Calculated properties

transition-state theory on optB88-vdW//r²SCAN+rVV10 (no better than guessing on published processes) predicts that the initial uptake of MoCl5 after the inhibitor aniline (100 Pa; a full layer wherever it stays) on bare Mo(110) versus α-cristobalite SiO2(101) with 4.9 Si-H per nm² (under 10 Pa of precursor) (remark: r2SCAN+rVV10 missed its lab check on sticking probabilities; first steps on ideal surfaces, not a film's selectivity; the limits are for a further step that takes 1 s or no time; this approach missed its lab check on selectivity) has a lower limit of log10 of the uptake rate on Mo(110) over that on H-terminated cristobalite (250 °C) of 8.5, a lower limit of log10 of the uptake rate on Mo(110) over that on H-terminated cristobalite (400 °C) of 6.2, a lower limit of log10 of the uptake rate on Mo(110) over that on H-terminated cristobalite (550 °C) of 5.1, a upper limit of log10 of the uptake rate on Mo(110) over that on H-terminated cristobalite (250 °C) of 13.1, a upper limit of log10 of the uptake rate on Mo(110) over that on H-terminated cristobalite (400 °C) of 11.3 and a upper limit of log10 of the uptake rate on Mo(110) over that on H-terminated cristobalite (550 °C) of 8.0.